{"formula": "reaction AlBr2I* → AlBrI* + Br* on Al-terminated D023-ZrAl3(110)", "xc": "optB88-vdW//rev-vdW-DF2", "remark": "this method puts whole depositions too far uphill", "surface reaction energy ΔE, each adsorbate in its own cell [eV]": -0.12}
{"formula": "the reaction AlH(CH3)2F* → AlH(CH3)F* + CH3* on Al/Ru-terminated RuAl(110)", "xc": "r²SCAN+rVV10//rev-vdW-DF2", "remark": "this method puts whole depositions too far uphill; the slab's lower magnetic state isn't used", "surface reaction energy ΔE, each adsorbate in its own cell [eV]": -0.93}
{"formula": "porous organosilicate glass (SiCOH) with two methyl groups to three Si (modelled as Si27C18O45H54)", "case": "reaction Si-CH3 + HBr → Si-Br + CH4 of one molecule with one Si-CH3 bond, at one 1.84 Å bond picked as typical, with the attacked Si bonded to 3 O and 1 C, and the leaving C to 3 H and 1 Si at angles of 110°, 110° and 112° to the bond", "xc": "r²SCAN+rVV10", "remark": "this method missed its lab check on reaction energies; the glass is a bond-switching model", "energy change on reaction (starting from the free gas and the empty glass, by-product lost to the gas phase, negative if energetically favoured) [eV]": -0.97}
{"formula": "(101)-oriented alpha-cristobalite SiO2 with a silanol number of 4.9 OH/nm2 (all single silanols)", "case": "reaction O-H* + SiMe3(NHSiMe3) + MeNH2 → O-SiMe3* + SiMe3(NH2) + MeNH2 (first ligand exchange), in-plane supercell area of 1.63 nm²", "xc": "HSE06-D3(BJ)//r²SCAN+rVV10 with a ωB97M-V cluster correction", "remark": "not checked against measurements; the by-product is still bonded", "energy of reaction with all products still adsorbed, relative to the isolated reactants [eV]": -0.88, "ΔE_des of both gas products [eV]": 0.06}